First-principles data

| crystal | symmetry | case | functional | remark | result |
|---|---|---|---|---|---|
| SiH(GeH3)2-H + NH2O⁻ (aqueous Si-H cleavage, SiGe cluster model) | - | extra explicit waters: 3, etchant: 1 M, mechanism: associative | r²SCAN-D4/SMD//B3LYP-D4 | this method missed its lab check | activation free energy at 25 °C (largest rise from the reactants or any earlier minimum) 64.9 kJ mol⁻¹; lg(k/s⁻¹) per bond from Eyring theory at 25 °C and c(etchant) = 1 mol/L 1.4 |
| bare wurtzite ZnO(10-10) | - | ordered monolayer of the carboxylic acid C7H6O2 (R-COOH → RCOO* + H*, R = phenyl, H* on a surface anion) | rev-vdW-DF2 | not checked against measurements; a small difference, which magnifies errors | incremental reaction energy per added molecule (2.39 → 2.98 nm⁻², negative if exothermic) -2.8 eV; incremental reaction energy per added molecule (2.98 → 3.98 nm⁻², negative if exothermic) -1.6 eV |
| O vacancy near the interface of SiO2 on Si-strained Si0.75Ge0.25(001) | - | 5.7 Å into the amorphous SiO2 from interface 1, total charge 0, reaction: Si-Si + HCl → Si-Cl + H-Si | HSE06 + transition-state theory with a kT/h prefactor | one path at one site in one model; an end point may not be fully relaxed; may include a change elsewhere in the stack; more than one step, with one saddle converged; not checked against measurements | base-10 logarithm of the reverse rate constant (s⁻¹) including zero-point energy at 125 °C -21.3; base-10 logarithm of the reverse rate constant (s⁻¹) including zero-point energy at 400 °C -7.1 |
| Na adatom on bare TiN(100) | - | - | transition-state theory on rev-vdW-DF2 with r²SCAN+rVV10's prefactor | the same calculation in r2SCAN+rVV10 missed its lab check on barriers; the program warned about an electronic state | per-path rate constant for hopping in the lowest-barrier direction at 25 °C 5.8e+10 s⁻¹ |
| a-HfO2/1L-WS2 heterostructure | - | Hf atom (bonded to 5 O at 1.99 to 2.18 Å and 1 Hf at 3.56 Å; 2.0 Å from the defect's centre; 5.1 Å into the amorphous HfO2 from the interface) at an O vacancy (charge +1; spin moment 1 μB; 3.2 Å into the amorphous HfO2 from the interface) in a stack | r²SCAN ΔSCF on HSE06+D3(BJ) geometries | atoms' shifts narrowly missed their lab check; one small model of the interface; the mean of any spin-split line; the frozen core made Hf's shifts 21% too large in test molecules | Hf 4f CLS vs. the same atom with the defect absent 0.17 eV |
| near-interface Si dangling bond with three Si back-bonds at Si2N2O/Si(001) | - | 1.0 Å into the Si from interface 2, total charge 0, reaction: Si• + H2 → Si-H + H | LC-ωPBE | one path at one site in one model; an end point may not be fully relaxed; the same calculation in HSE06 missed its lab check | reaction energy for infinitely separated reactants and products 1.09 eV |
| gaseous Hhfac | - | name: hexafluoroacetylacetone (enol) | G0W0@ωB97X-D3(BJ)//ωB97X-D3(BJ) | - | electron binding energy of occupied level 7, numbered downward from the highest with degenerate levels taken together 15.8 eV; electron binding energy of occupied level 8, numbered downward from the highest with degenerate levels taken together 16.4 eV; electron binding energy of occupied level 9, numbered downward from the highest with degenerate levels taken together 16.5 eV; electron binding energy of occupied level 10, numbered downward from the highest with degenerate levels taken together 17.4 eV; electron binding energy of occupied level 11, numbered downward from the highest with degenerate levels taken together 17.4 eV; electron binding energy of occupied level 12, numbered downward from the highest with degenerate levels taken together 18.0 eV |
| α-cristobalite SiO2(101) with 4.9 single silanols per nm² | - | C atom (in C2H4Ga; bonded to 2 H, C and Ga; one of 2 alike) of the adsorbed product of the step O-GaEt2* → O-Ga(CH2CH2)* + C2H6 (earlier: GaEt3 binds at O-H and loses Et as C2H6), coverage 0.61 per nm² | r²SCAN ΔSCF on r²SCAN+rVV10 geometries | not checked against measurements; the product may have lower forms | C 1s XPS binding-energy shift relative to C bonded to 2 H, C and Ga in gas-phase TEG -0.54 eV; initial-state part of the C 1s binding-energy shift relative to C bonded to 2 H, C and Ga in gaseous triethylgallium 0.32 eV; final-state (screening) part of the C 1s shift (relative to C bonded to 2 H, C and Ga in gaseous GaEt3) -0.86 eV |
| gallium(III) phosphide | - | pair made of a Ga monovacancy and Te substituting for P, charge -1, spin 1/2, about Cs symmetry, nucleus: Ga with 4 P at 2.35 to 2.38 Å, 2.35 Å from the atom with the most spin, mean of 2 alike | DD-PBE0 on HSE06 geometries | the isotropic part lacks core polarization | isotropic hf interaction constant a of ⁶⁹Ga -42.2 MHz; ⁶⁹Ga anisotropic hyperfine parameter b (A∥ = a + 2b) 2.77 MHz |
| α-aluminium oxide | R-3c, No. 167 | Pd substituting for Al, charge 0, spin 1/2, about C1 symmetry, nucleus: O with 3 Al at 1.82 to 1.96 Å and 1 Pd at 2.14 Å, 2.14 Å from the atom with the most spin | DFT-HSE06 | - | ¹⁷O A_iso -75.3 MHz; anisotropic part b of the ¹⁷O hyperfine interaction (A∥ = a_iso + 2b) -25.6 MHz; ¹⁷O CQ 2.32 MHz; ηQ 0.41; ∫(ρ↑ − ρ↓) dV over the atom's Voronoi cell 0.144 electrons; net s-electron spin within the atom's projector augmented-wave sphere 0.009 electrons |
| GaAl7N8 | Cm | interstitial Au, an ordered alloy | r²SCAN with HSE06 band edges | a lower state may be missing; a further charge may be stable | most positive stable charge state 1 e; lowest thermodynamically stable charge state -1 e |
| periodic bulk crystal of MgO | Fm-3m | etch reaction MgO(s) + 2 HCl(g) + CH3CN(g) → MgCl2(CH3CN)(g) + H2O(g) | rev-vdW-DF2//r²SCAN+rVV10 | only r2SCAN+rVV10 has a lab check's verdict | overall energy of reaction per atom etched 0.27 eV |
| gallium(III) nitride | - | pair made of Mn substituting for Ga and Mg substituting for Ga, charge +1, spin 1, about Cs symmetry, nucleus: Ga with 4 N at 1.92 to 2.03 Å, 3.2 Å from the atom with the most spin, mean of 2 alike | r²SCAN on HSE06 geometries | the isotropic part lacks core polarization; in a test radical the isotropic part was over 25% off the all-electron value | isotropic hf interaction constant a of ⁶⁹Ga 27.2 MHz; ⁶⁹Ga anisotropic hyperfine parameter b (A∥ = a + 2b) 2.14 MHz |
| 4H-SiC | P63mc | B on Si's site next to Ga on Si's site, 4H polytype, charge -1, spin 1/2, on the hexagonal site of Si and the hexagonal site of Si, about C1 symmetry, nucleus: C with 4 Si at 1.88 to 1.89 Å, 2.96 Å from the atom with the most spin | DFT-HSE06 | - | isotropic ¹³C hyperfine coupling constant 8.45 MHz; b(¹³C) (where A∥ = a + 2b) 6.85 MHz; ∫(ρ↑ − ρ↓) dV over the atom's Voronoi cell 0.059 electrons; net s-electron spin within the atom's projector augmented-wave sphere 0.002 electrons; p-orbital spin population in the atom's PAW sphere 0.037 electrons |
| niobium disilicide | P6222, No. 180 | C40 structure, (0001)[01-10] shear, all other stress components relaxed | DFT-r2SCAN | - | volume strain εV under 19.7% applied shear strain 0.9 %; volume strain εV under 20.4% applied shear strain 1.0 %; volume strain εV under 21% applied shear strain 1.1 %; volume strain εV under 21.4% applied shear strain 1.2 %; volume strain εV under 21.9% applied shear strain 1.2 %; volume strain εV under 22.8% applied shear strain 1.5 % |
| Ga_Hf point defect close to the interface of amorphous HfO2 on amorphous In3GaZn2O8 | - | interface 1, depth 5.8 Å into a-HfO2, 6 oxygen neighbors | DFT-HSE06 | one site in one model; shallow levels aren't counted | lowest-formation-energy charge state with the Fermi level at the valence band edge of amorphous In3GaZn2O8 1 e; stable charge q with the Fermi energy at the amorphous In3GaZn2O8 conduction-band edge -1 e |
| amorphous Al2SiO5 | - | one Kr atom, at one cell's bottleneck, in a ring of 5 Al, 1 Si and 6 O atoms, centred 1.09 Å from the nearest atom of the undisturbed glass, closest contact Kr to Al 2.42 Å | r²SCAN+rVV10 | a learned potential made the glass; bonds of the glass change | hop distance over the barrier 4.4 Å; maximum net displacement of a glass atom in the jump over the barrier 1.6 Å; single-hop migration barrier from the shallower site (coarser settings) 1.44 eV; hopping barrier for that one jump from its deeper minimum, using coarser settings 4.05 eV |
| zinc-blende GaAs | F-43m | Ga on As's site next to S on As's site, charge -1, Cs symmetry, atom: the defect's S, with 4 Ga as neighbours | HSE06 at r²SCAN's lattice | - | highest local vibrational mode (LVM) frequency with only this atom allowed to move (64-site supercell, single-k-point sampling) 255 cm-1 |
| HfSiO4 | I41/amd | Si on Hf's site next to interstitial H, charge 0, spin 1/2, about C1 symmetry, nucleus: Hf with 8 O at 2.07 to 2.27 Å, 6.97 Å from the atom with the most spin | DFT-HSE06 | this charge is never the stable one; the isotropic part lacks core polarization | principal component of A(¹⁷⁷Hf) with the smallest absolute value 1.83 MHz; intermediate-magnitude principal value of the ¹⁷⁷Hf hyperfine tensor 1.86 MHz; hafnium-177 hyperfine interaction tensor eigenvalue farthest from zero 2.20 MHz |
| SiH2I2(ads) → SiH2I(ads) + I(ads) on C54 TiSi2(111) (Si termination, N(CH3)2 precoverage 3.7 nm⁻²) | - | slab cell with a surface area of 1.36 nm² | rev-vdW-DF2 | this method missed its lab check on clean surfaces' barriers; the layer rearranges into a higher form than its reference, and a lower one may exist; the clean surface was searched harder than the layer; it binds differently on the clean surface | change in apparent activation energy relative to the clean surface, both measured from the gas phase 0.36 eV |
| amorphous indium gallium zinc oxide with an atomic ratio of In:Ga:Zn = 3:2:1 | - | O atom (bonded to 1 In, 1 Ga and 2 Zn; 3.33 Å from the defect) at an O vacancy with one H 6.8 Å away (charge +1; as H on metal; the missing O was bonded to 2 In, 1 Ga and 1 Zn; the metals nearest to the vacant site are Zn at 1.9 Å, In at 1.9 Å, Ga at 2.3 Å, In at 2.5 Å and In at 3.4 Å) | DFT-r2SCAN | not checked against measurements; a learned potential made the glass; includes a lasting rearrangement of the glass; without the cell's charged background, about 0.2 eV higher per unit of positive charge; with the core hole its sign may differ | initial-state oxygen 1s core-electron binding energy minus its mean value in the film without defects -0.34 eV; initial-state oxygen 1s core-electron binding energy minus that of the same atom without the defect -0.32 eV |
| gas-phase abstraction Ru(C2H5)Cp(CO)2 + Cl → Ru(CH3CH)Cp(CO)2 + HCl | - | - | ωB97X-D3(BJ) | - | 298 K reaction entropy at 1 bar 35.6 J/(mol K); zero-point energy difference (products minus reactants) -20.0 kJ mol⁻¹ |
| gas-phase dissociation MoF5(hmds)⁻ → MoF4(hmds)⁻ + F | - | hmds: bis(trimethylsilyl)amido | ωB97M-V//ωB97X-D3(BJ) | not checked against measurements | ΔE of dissociation at 0 K 4.10 eV |
| TiAlN2 | I41/amd, No. 141 | sulfur trapped by the nitrogen vacancy | r²SCAN+rVV10 on rescaled r²SCAN geometries | not checked against measurements; the small cell strains the interstitial, raising its energy | log10 of the vacancy concentration per host atom required to trap 50% of the S at 100 °C -87.7; log10 of the vacancy concentration per host atom required to trap 50% of the S at 400 °C -48.6; log10 of the vacancy concentration per host atom required to trap 50% of the S at 800 °C -30.4 |